Computed values

Co5Al4Si (P4/mmm)
functional: WC
magnetic moment: 0.1 μB/atom

Mg6SSe2Te3 (Pm, monoclinic)
functional: DFT-PBEsol
hole mass (harmonic mean over directions): 0.676 m_e
shear modulus (Hill average): 13.42 GPa
Young's modulus (Hill average): 36.37 GPa
highest zone-centre vibration of the computed cell: 327.9 cm⁻¹
Poisson's ratio (Hill average): 0.355
longitudinal speed of sound in a polycrystal: 4.161 km/s

Ti2HfC3 (P-3m1, trigonal), at 15 GPa
functional: optB88-vdW
density of states within about 0.4 eV of the Fermi level: 0.132 states/eV per atom

InAlBP3 (Cm)
functional: DFT-PBEsol
calculated smallest direct gap: 0.599 eV